Task: estimate the PBEsol result for Ca2ScBiO6 (Fm-3m).
Answer: formation energy -2.32 eV per atom

Q: What does PBEsol give for Pb<sub>3</sub>SnHg<sub>2</sub>Te<sub>6</sub> (No. 156)?
A: The electronic density of states near the Fermi level (within about 0.4 eV) is 0.347 states/eV per atom.

Task: estimate the TPSS result for Na<sub>3</sub>AlF<sub>6</sub> (No. 139) (20 GPa).
Answer: calculated smallest direct gap 6.399 eV

Q: What does r2SCAN give for KNaPo (P4/nmm)?
A: The mean atomic volume is 37.4 Å³/atom.

Task: estimate the PBEsol result for Y<sub>2</sub>C<sub>3</sub> (No. 220).
Answer: electronic density of states near the Fermi level (within about 0.4 eV) 0.357 states/eV per atom

Task: estimate the MS-PBEl result for ordered Mg<sub>0.5</sub>Zn<sub>0.5</sub>HfPt<sub>2</sub> (No. 166).
Answer: electronic density of states near the Fermi level (within about 0.2 eV) 0.479 states/eV per atom

Task: estimate the r2SCAN result for Tl2CdTe2 (P21/m).
Answer: formation energy -0.33 eV per atom

Task: estimate the PBEsol result for NaCdF3 (Pm-3m).
Answer: n(193 nm) 1.479, 193 nm extinction coefficient 0.486, static refractive index n(0) averaged over directions 1.497 and linear birefringence (e-ray index minus o-ray index) 0.000

Task: estimate the r2SCAN+rVV10 result for Sc<sub>4</sub>Bi<sub>2</sub>PSe (No. 123) (remark: doubtful: it includes the strain energy of another functional's geometry).
Answer: formation energy -1.21 eV per atom

Q: What does PET-OMat-S (machine-learned potential) give for Ta<sub>2</sub>PdSb<sub>3</sub> (No. 115) (in the Hf<sub>2</sub>PdSb<sub>3</sub> lattice)?
A: The bulk elastic modulus is 84 GPa.

Q: What does vdW-DF give for Pb<sub>4</sub>HgS<sub>5</sub> (No. 166)?
A: The harmonic average of the effective mass of holes over crystal directions is 0.380 mₑ.

Task: estimate the r2SCAN+rVV10 result for CSe<sub>2</sub> (No. 164).
Answer: formation energy 1.44 eV per atom